Computed values

formula & symmetry & case & theory & total spin population on the Mo atoms [electrons] & total spin population on the O atoms [electrons] & total spin population on the Zr atoms [electrons] \\
\hline
monoclinic zirconia & P21/c & molybdenum substitutional on zirconium, charge state -1, total spin 3/2, approximate point group C1 & DD-PBE0 on HSE06 geometries & 2.42 & 0.49 & 0.09 \\